## ordered K2S0.5Se0.5 (space group P4/mmm, tetragonal)
HSE06 results
remark: doubtful
hole mass (harmonic mean over directions): 3.293 m_e